Simulation summary

- Ru(0001) with one fcc-bound H atom per top-layer Ru atom, N atom (bonded to 2 C and Si; N-C 1.46 to 1.47 Å, N-Si 1.72 Å) of intact adsorbed SiH2(NEt2)2, adsorbate coverage of 0.63 per nm²: r2SCAN on r2SCAN+rVV10 geometries (remark: at best metastable, as a reacted form is lower) Bader charge on N in the ground state -1.54 e, Bader atomic charge q(N) in the core-hole final state, hole charge counted -1.33 e, core-hole-induced increase in the adsorbate's Bader electron count (overestimates CT) 0.55
- HfO₂ on InGa₃Zn₂O₈ (both amorphous), O atom (bonded to 1 Ga at 1.90 Å, 1 Zn at 1.99 Å and 1 Hf at 2.03 Å; 3.1 Å from the defect's centre; 0.2 Å into the amorphous InGa3Zn2O8 from the interface) at a Ga vacancy with added 3 H (charge 0; 2.5 Å into the amorphous InGa3Zn2O8 from the interface) in a stack: HSE06 (remark: one small model of the interface) q_O (IAO, ground state) -0.95 e